{"formula": "tungsten carbide (WC)", "sg": "P-6m2", "case": "WC-type phase, stretched in the [2-1-10] direction under uniaxial stress conditions", "xc": "DFT-r2SCAN", "bond distance r_W–C (bond with the largest elongation, ε_tensile = 12.5%) [Å]": 2.288, "bond distance r_W–C (bond with the largest elongation, ε_tensile = 15%) [Å]": 2.307, "bond distance r_W–C (bond with the largest elongation, ε_tensile = 17.5%) [Å]": 2.327, "bond distance r_W–C (bond with the largest elongation, ε_tensile = 20%) [Å]": 2.349, "bond distance r_W–C (bond with the largest elongation, ε_tensile = 22.5%) [Å]": 2.369, "bond distance r_W–C (bond with the largest elongation, ε_tensile = 25%) [Å]": 2.385}